When Mn2Pd3Au2 in C2/m is calculated with r2SCAN meta-GGA, the DOS at EF with SOC is 0.39 per eV per atom.
We ran r2SCAN+rVV10 on LaAuSnS (lanthanum gold tin sulfide) in R-3m, No. 166 and found that its worst-axis ρ0λ is 624 ×10⁻¹⁶ Ω m².